N_O defect in a-In-Zn-O (In/Zn = 5/1), on a threefold O site with In neighbors at 2.06, 2.13 and 2.24 Å in the pristine host, Fermi energy at the conduction band edge, with respect to ½N2 and ½O2 / HSE06 (relaxed in HSE06) (remark: a learned potential made the glass; not checked against measurements, and a related check on crystals missed; one site in one model) / charged-state formation energy (q = 0): 4.40 eV / charged-state formation energy (q = -1): 4.50 eV
tailed-C7 adsorbed on Ru(10-15), tailed-C7: a ring of six bare carbon atoms with a seventh on it / optB88-vdW//rev-vdW-DF2 (remark: the same calculation in rev-vdW-DF2 missed its lab check) / formation energy relative to CH4(g) and H2(g): 10.68 eV